First-principles data

Fe$_3$Co$_3$LiGe$_4$ in R3m; DFT-PBE; cell length a: 5.012 Å; lattice constant c: 19.12 Å; density ρ: 7.688 g/cc; average nearest-neighbor distance ⟨d$_{NN}$⟩: 2.421 Å; average bond length from Ge to its 6 closest atoms: 2.468 Å